First-principles data

* bare Pd(111), Mg atom (in C5H5Mg; bonded to 5 C, and to 3 Pd of the surface) of reacted MgCp2 (split into C5H5Mg (on Pd) and C5H5 (on Pd)), coverage 0.95 per nm²: r2SCAN+rVV10 (remark: other products may be lower) length of the shortest magnesium–carbon bond 2.33 angstrom, length of the longest magnesium–carbon bond 2.34 angstrom, shortest Mg(adsorbate)–Pd(surface) bond length 2.61 angstrom, max. Mg-Pd bond length (adsorbate-substrate) 2.71 angstrom, vertical position with respect to the top non-H surface atom prior to adsorption 2.1 angstrom